1. Si-C bond rupture in the SiF3-CH2Cl model cluster by acid hydrolysis with H3O⁺(aq), representing a pristine or plasma-processed low-k film, 3 additional explicit H₂O, etchant at 1 mol L⁻¹, associative reaction path: LC-ωPBE-D3(BJ)/SMD//B3LYP-D4 (remark: this method missed its lab check; probably too high, as the hydronium must stay beside the bond) Gibbs energy of the reactant complex relative to the separated reactants (25 °C) 39.1 kJ/mol, Gibbs energy of the first transition state relative to the separated reactants (Si-O forms and H transfer, 25 °C) 83.6 kJ/mol, Gibbs energy of the intermediate relative to the separated reactants (adduct, 25 °C) 64.6 kJ/mol, Gibbs energy of the second transition state relative to the separated reactants (Si-O forms, Si-C breaks and H transfer, 25 °C) 178.3 kJ/mol, Gibbs energy of the product complex relative to the separated reactants (25 °C) -48.6 kJ/mol
2. oxidative attack of aqueous H2O2, together with HF, on the Ge–Si bond of the SiGe model cluster GeH(SiH3)2-SiH3, 1 mol dm⁻³ preassociated etchant, 3 further water molecules treated explicitly, oxidation in more than one elementary step: LC-ωPBE-D3(BJ)/SMD//B3LYP-D4 (remark: this method missed its lab check) Gibbs energy of the reactant complex relative to the separated reactants (25 °C) 22.1 kJ/mol, Gibbs energy of the intermediate relative to the separated reactants (with the bond whole, 25 °C) 116.5 kJ/mol, Gibbs energy of the second transition state relative to the separated reactants (Ge-O forms, Ge-Si breaks, O-O breaks and 2 H transfers, 25 °C) 143.7 kJ/mol, Gibbs energy of the product complex relative to the separated reactants (25 °C) -389.9 kJ/mol
3. oxidation of the Ge-H bond of Ge(SiH3)3-H (SiGe cluster model) by H2O2(aq) with HF(aq), extra explicit H2O: 3, etchant: 1 M and preassociated, oxidation: single-step: ωB97M-V/SMD//B3LYP-D4 (remark: this method missed its lab check) Gibbs energy of the reactant complex relative to the separated reactants (25 °C) 28.3 kJ/mol, Gibbs energy of the product complex relative to the separated reactants (25 °C) -331.6 kJ/mol
4. aqueous cleavage of the Si-O bond of Si(OH)2-O in the ring Si(OH)2O(SiH2O)4 (a cluster model of SiO2) by HF2⁻ with NH4⁺, associative mechanism, 3 additional explicit waters, preformed etchant complex at 1 mol/L: ωB97M-V/SMD//B3LYP-D4 (remark: this method missed its lab check) Gibbs energy of the reactant complex relative to the separated reactants (25 °C) 9.6 kJ/mol, Gibbs energy of the first transition state relative to the separated reactants (Si-F forms, 25 °C) 39.9 kJ/mol, Gibbs energy of the first intermediate relative to the separated reactants (adduct, 25 °C) 24.4 kJ/mol, Gibbs energy of the second intermediate relative to the separated reactants (adduct, 25 °C) 29.5 kJ/mol, Gibbs energy of the third transition state relative to the separated reactants (Si-O breaks, 25 °C) 39.5 kJ/mol, Gibbs energy of the product complex relative to the separated reactants (25 °C) 14.0 kJ/mol
5. the aqueous oxidation of the Si-P bond of SiH2(OH)-PH2 (a cluster model of phosphorus-doped silicon) by H2O2 with NH3, 3 further explicit waters, etchant at 1 mol/L, its parts already together, multistep oxidation: LC-ωPBE-D3(BJ)/SMD//B3LYP-D4 (remark: this method missed its lab check) Gibbs energy of the reactant complex relative to the separated reactants (25 °C) 15.6 kJ/mol, Gibbs energy of the first transition state relative to the separated reactants (Si-O forms, 25 °C) 55.1 kJ/mol, Gibbs energy of the intermediate relative to the separated reactants (adduct, 25 °C) 26.3 kJ/mol, Gibbs energy of the second transition state relative to the separated reactants (P-O forms, Si-P breaks, O-O breaks and H transfer, 25 °C) 73.5 kJ/mol, Gibbs energy of the product complex relative to the separated reactants (25 °C) -362.6 kJ/mol
6. the aqueous cleavage of the In-As bond of In(OH)2(H2O)-AsH2 (a cluster model of InAs) by water, 1 further explicit water, in pure water, hydrolysis: DLPNO-CCSD(T)/CBS//B3LYP-D4 plus ωB97M-V/SMD solvation (remark: this method missed its lab check; includes the metal's uptake of water; the metal may hold too few waters) Gibbs energy of the reactant complex relative to the separated reactants (25 °C) 5.6 kJ/mol, Gibbs energy of the first transition state relative to the separated reactants (3 H transfers, 25 °C) 113.8 kJ/mol, Gibbs energy of the intermediate relative to the separated reactants (with the bond whole and no new group other than water on the metal, 25 °C) 54.1 kJ/mol, Gibbs energy of the second transition state relative to the separated reactants (In-As breaks, 25 °C) 62.7 kJ/mol
7. aqueous cleavage of the Si-O bond of Si(OH)3-OB(OH)3⁻ (a cluster model of borosilicate glass) by HF with H3PO4, associative mechanism, 3 additional explicit waters, preformed etchant complex at 1 mol/L: LC-ωPBE-D3(BJ)/SMD//B3LYP-D4 (remark: this method missed its lab check) Gibbs energy of the reactant complex relative to the separated reactants (25 °C) -30.5 kJ/mol, Gibbs energy of the first transition state relative to the separated reactants (Si-F forms, 25 °C) 29.5 kJ/mol, Gibbs energy of the first intermediate relative to the separated reactants (adduct, 25 °C) 8.8 kJ/mol, Gibbs energy of the second intermediate relative to the separated reactants (adduct, 25 °C) -6.4 kJ/mol, Gibbs energy of the third transition state relative to the separated reactants (Si-O breaks, 25 °C) 3.7 kJ/mol, Gibbs energy of the product complex relative to the separated reactants (25 °C) -20.9 kJ/mol
8. the aqueous cleavage of the Si-Cl bond of Si(SiH3)3-Cl (a cluster model of silicon after a halogen's etch) by water, no further explicit waters, etchant at 1 mol/L, direct path with no adduct: ωB97M-V/C-PCM//B3LYP-D4 (remark: this method missed its lab check) Gibbs energy of the reactant complex relative to the separated reactants (25 °C) 12.6 kJ/mol, Gibbs energy of the transition state relative to the separated reactants (Si-O forms, Si-Cl breaks and H transfer, 25 °C) 104.5 kJ/mol, Gibbs energy of the product complex relative to the separated reactants (25 °C) 30.9 kJ/mol